DFT results

[r²SCAN] LaGaTcO₅ (space group #55): formation enthalpy = -2.54 eV atom⁻¹